Simulation summary

Q: What does r2SCAN give for Hg2ZnTeS2 (space group Imm2)?
A: The transverse speed of sound in a polycrystal is 1.647 km/s and the elastic Debye temperature is 184.7 K.

Q: What does PBE give for MgSnO2 (space group P21/m)?
A: The mean electronic relative permittivity is 4.784 and the long-wavelength refractive index (mean over directions) is 2.187.

Task: estimate the HSE06@PBE result for the (11-20) facet of hexagonal La2O3 (5.9 Å film).
Answer: ionization potential 4.79 eV

Q: What does PBEsol give for Ir replacing Pt (site 4 of 4) in Fe4Pt5Ni7 (space group Cmm2) (20% Ir) (remark: doubtful)?
A: The net spin moment of the cell is 18.65 μB.